First-principles data

compound, case, theory, remark, result
glassy InGaZnO4, "O atom (bonded to 3 Ga; 2.94 Å from the defect) at an O vacancy (charge +2; the missing O was bonded to 2 Ga and 1 Zn; nearest metals Ga at 2.3 Å, Zn at 2.6 Å, Ga at 3.0 Å, Ga at 3.4 Å and Zn at 3.4 Å)", r²SCAN, "not checked against measurements; a learned potential made the glass; without the cell's charged background, about 0.2 eV higher per unit of positive charge; with the core hole its sign may differ", O 1s XPS binding energy shift (initial-state approximation) referenced to the mean of all O sites in the defect-free film 0.56 eV; initial-state chemical shift of the O 1s XPS binding energy from the same atom's defect-free value 0.42 eV
amorphous In-Zn mixed oxide with a molar In-to-Zn ratio of 1:1, "O atom (bonded to 2 In and 1 Zn; 3.97 Å from the defect) at an O vacancy holding one H (charge +1; as H on metal; the missing O was bonded to 1 In and 3 Zn; nearest metals Zn at 1.7 Å, In at 2.2 Å, Zn at 2.4 Å, Zn at 2.5 Å and In at 3.3 Å)", r²SCAN, "not checked against measurements; a learned potential made the glass; without the cell's charged background, about 0.2 eV higher per unit of positive charge; with the core hole its sign may differ", O 1s XPS binding energy shift (initial-state approximation) referenced to the mean of all O sites in the defect-free film -0.51 eV; initial-state chemical shift of the O 1s XPS binding energy from the same atom's defect-free value 0.02 eV
amorphous In-Zn oxide (In:Zn = 1:5), "O atom (bonded to 4 Zn; 2.79 Å from the defect) at interstitial H (charge -1; as H on metal; nearest metals Zn at 1.7 Å, Zn at 1.9 Å, Zn at 2.3 Å, Zn at 2.6 Å and Zn at 3.1 Å)", r²SCAN, "not checked against measurements; a learned potential made the glass; usually not the lowest form at this charge; without the cell's charged background, about 0.2 eV higher per unit of positive charge; with the core hole its sign may differ", O 1s XPS binding energy shift (initial-state approximation) referenced to the mean of all O sites in the defect-free film 0.01 eV; initial-state chemical shift of the O 1s XPS binding energy from the same atom's defect-free value -0.22 eV
"amorphous multicomponent oxide with In, Ga and Zn cations in a mole ratio of 1:3:2", "O atom (bonded to 1 In, 1 Ga and 1 Zn; 2.92 Å from the defect) at an O vacancy holding two H (charge +2; as one H on metal and a hydroxyl; the missing O was bonded to 2 In, 1 Ga and 1 Zn; nearest metals Ga at 1.7 Å, In at 2.2 Å, Zn at 2.6 Å, In at 2.7 Å and Ga at 3.7 Å)", r²SCAN, "not checked against measurements; a learned potential made the glass; without the cell's charged background, about 0.2 eV higher per unit of positive charge; with the core hole its sign may differ", O 1s XPS binding energy shift (initial-state approximation) referenced to the mean of all O sites in the defect-free film -0.10 eV; initial-state chemical shift of the O 1s XPS binding energy from the same atom's defect-free value 0.00 eV
amorphous In-Ga-Zn oxide (In:Ga:Zn = 1:1:2), "O atom (bonded to 2 In and 1 Ga; 3.05 Å from the defect) at interstitial H (charge -1; as H on metal; nearest metals Ga at 1.7 Å, In at 1.9 Å, Zn at 2.7 Å, In at 3.1 Å and Zn at 3.2 Å)", r²SCAN, "not checked against measurements; a learned potential made the glass; usually not the lowest form at this charge; without the cell's charged background, about 0.2 eV higher per unit of positive charge; with the core hole its sign may differ", O 1s XPS binding energy shift (initial-state approximation) referenced to the mean of all O sites in the defect-free film -0.70 eV; initial-state chemical shift of the O 1s XPS binding energy from the same atom's defect-free value 0.36 eV
amorphous In-Ga-Zn oxide (In:Ga:Zn = 2:2:1), "O atom (bonded to 3 In; 2.81 Å from the defect) at interstitial H (charge -1; as a hydroxyl; nearest metals Ga at 2.7 Å, Zn at 2.7 Å, In at 2.9 Å, In at 2.9 Å and In at 3.1 Å)", r²SCAN, "not checked against measurements; a learned potential made the glass; metals trap two of the electrons, and in HSE06 such forms are almost never as stable as charge +1; without the cell's charged background, about 0.2 eV higher per unit of positive charge; with the core hole its sign may differ", O 1s XPS binding energy shift (initial-state approximation) referenced to the mean of all O sites in the defect-free film -0.37 eV; initial-state chemical shift of the O 1s XPS binding energy from the same atom's defect-free value 0.08 eV
amorphous In-Ga-Zn oxide (In:Ga:Zn = 1:2:1), "O atom (bonded to 1 In and 2 Ga; 3.68 Å from the defect) at interstitial H (charge +1; as a hydroxyl; nearest metals Ga at 2.3 Å, Zn at 2.4 Å, Ga at 2.5 Å, Zn at 2.7 Å and Ga at 2.9 Å)", r²SCAN, "not checked against measurements; a learned potential made the glass; without the cell's charged background, about 0.2 eV higher per unit of positive charge; with the core hole its sign may differ", O 1s XPS binding energy shift (initial-state approximation) referenced to the mean of all O sites in the defect-free film -0.40 eV; initial-state chemical shift of the O 1s XPS binding energy from the same atom's defect-free value -0.20 eV
"amorphous multicomponent oxide with In, Ga and Zn cations in a mole ratio of 3:1:1", "O atom (neighbours Ga at 2.01 Å (which has 5 O), In at 2.20 Å (5 O), In at 2.20 Å (5 O), In at 2.27 Å (5 O)), defect-free, quenched sample 3", r²SCAN, not checked against measurements; a learned potential made the glass, O 1s XPS binding energy shift (initial-state approximation) referenced to the mean of all O sites in the defect-free film 0.01 eV
amorphous In-Ga mixed oxide with a molar In-to-Ga ratio of 1:1, "O atom (bonded to 1 In and 2 Ga; 2.69 Å from the defect) at an O vacancy holding one H (charge +1; as H on metal; the missing O was bonded to 3 In; nearest metals In at 2.0 Å, In at 2.1 Å, In at 2.5 Å, Ga at 3.2 Å and In at 3.5 Å)", r²SCAN, "not checked against measurements; a learned potential made the glass; without the cell's charged background, about 0.2 eV higher per unit of positive charge; with the core hole its sign may differ", O 1s XPS binding energy shift (initial-state approximation) referenced to the mean of all O sites in the defect-free film 0.56 eV; initial-state chemical shift of the O 1s XPS binding energy from the same atom's defect-free value 0.18 eV
"amorphous multicomponent oxide with In, Ga and Zn cations in a mole ratio of 2:1:1", "O atom (bonded to 1 Ga and 2 Zn; 3.19 Å from the defect) at interstitial H (charge +1; as a hydroxyl; nearest metals Zn at 2.2 Å, Ga at 2.4 Å, Zn at 2.4 Å, In at 2.6 Å and In at 2.8 Å)", r²SCAN, "not checked against measurements; a learned potential made the glass; without the cell's charged background, about 0.2 eV higher per unit of positive charge; with the core hole its sign may differ", O 1s XPS binding energy shift (initial-state approximation) referenced to the mean of all O sites in the defect-free film 0.07 eV; initial-state chemical shift of the O 1s XPS binding energy from the same atom's defect-free value 0.02 eV
"amorphous multicomponent oxide with In, Ga and Zn cations in a mole ratio of 2:1:3", "O atom (bonded to 2 In and 1 Ga; 3.08 Å from the defect) at an O vacancy holding one H (charge -1; as H on metal; the missing O was bonded to 2 In, 1 Ga and 1 Zn; nearest metals In at 2.1 Å, Zn at 2.1 Å, Ga at 2.1 Å, In at 2.2 Å and Zn at 3.3 Å)", r²SCAN, "not checked against measurements; a learned potential made the glass; metals trap two of the electrons, and in HSE06 such forms are almost never as stable as charge +1; includes a lasting rearrangement of the glass; without the cell's charged background, about 0.2 eV higher per unit of positive charge; with the core hole its sign may differ", O 1s XPS binding energy shift (initial-state approximation) referenced to the mean of all O sites in the defect-free film -0.07 eV; initial-state chemical shift of the O 1s XPS binding energy from the same atom's defect-free value -0.12 eV
"amorphous multicomponent oxide with In, Ga and Zn cations in a mole ratio of 5:1:3", "O atom (bonded to 3 In; 2.77 Å from the defect) at an O vacancy holding two H (charge +2; as one H on metal and a hydroxyl; the missing O was bonded to 3 In and 1 Zn; nearest metals In at 2.0 Å, In at 2.5 Å, In at 2.6 Å, Zn at 2.6 Å and In at 3.6 Å)", r²SCAN, "not checked against measurements; a learned potential made the glass; without the cell's charged background, about 0.2 eV higher per unit of positive charge; with the core hole its sign may differ", O 1s XPS binding energy shift (initial-state approximation) referenced to the mean of all O sites in the defect-free film -0.18 eV; initial-state chemical shift of the O 1s XPS binding energy from the same atom's defect-free value 0.20 eV
amorphous In-Zn mixed oxide with a molar In-to-Zn ratio of 1:3, "O atom (neighbours Zn at 1.88 Å (which has 4 O), Zn at 2.02 Å (5 O), Zn at 2.06 Å (4 O), In at 2.32 Å (4 O); 3.4 Å from the defect) at an O vacancy (charge 0; the missing O was bonded to 1 In and 3 Zn; nearest metals Zn at 1.7 Å, In at 1.9 Å, Zn at 1.9 Å, Zn at 2.2 Å and Zn at 3.0 Å)", r²SCAN, not checked against measurements; a learned potential made the glass; it may ionize in a larger cell; with the core hole its sign may differ, O 1s XPS binding energy shift (initial-state approximation) referenced to the mean of all O sites in the defect-free film -0.64 eV; initial-state chemical shift of the O 1s XPS binding energy from the same atom's defect-free value -0.30 eV
"amorphous multicomponent oxide with In, Ga and Zn cations in a mole ratio of 1:4:1", "O atom (bonded to 2 Ga and 2 Zn; 3.86 Å from the defect) at interstitial H (charge -1; as H on metal; nearest metals In at 1.9 Å, In at 2.0 Å, Zn at 2.8 Å, In at 2.9 Å and Ga at 3.2 Å)", r²SCAN, "not checked against measurements; a learned potential made the glass; usually not the lowest form at this charge; without the cell's charged background, about 0.2 eV higher per unit of positive charge; with the core hole its sign may differ", O 1s XPS binding energy shift (initial-state approximation) referenced to the mean of all O sites in the defect-free film 0.17 eV; initial-state chemical shift of the O 1s XPS binding energy from the same atom's defect-free value -0.12 eV
"amorphous multicomponent oxide with In, Ga and Zn cations in a mole ratio of 3:1:2", "O atom (bonded to 2 In and 2 Ga; to 2 In and 1 Ga without the defect; 2.67 Å from the defect) at interstitial H (charge -1; as a hydroxyl; nearest metals Ga at 2.4 Å, In at 2.6 Å, Zn at 2.7 Å, In at 2.7 Å and In at 2.9 Å)", r²SCAN, "not checked against measurements; a learned potential made the glass; metals trap two of the electrons, and in HSE06 such forms are almost never as stable as charge +1; includes a lasting rearrangement of the glass; without the cell's charged background, about 0.2 eV higher per unit of positive charge; with the core hole its sign may differ", O 1s XPS binding energy shift (initial-state approximation) referenced to the mean of all O sites in the defect-free film -0.22 eV; initial-state chemical shift of the O 1s XPS binding energy from the same atom's defect-free value 0.10 eV
amorphous In-Ga-Zn oxide (In:Ga:Zn = 4:1:1), O vacancy holding one H (charge +1), r²SCAN, "not checked against measurements; a learned potential made the glass; without the cell's charged background, about 0.2 eV higher per unit of positive charge; with the core hole its sign may differ; some sites include a lasting rearrangement of the glass", "O 1s core-level shift ΔEB in the initial-state approximation, averaged over all O within 4 Å of the defect and referenced to those atoms without the defect (mean value for 12 sites) 0.16 eV; lowest of 12 per-site averages of the initial-state O 1s XPS binding energy shift for oxygen within 4 Å of the defect, with respect to the same atoms in its absence 0.00 eV; initial-state O 1s core-electron binding energy shift (ΔCEBE) from the same atoms in the defect-free host, averaged over O within 4 Å of the defect, maximum of 12 sites sampled 0.27 eV"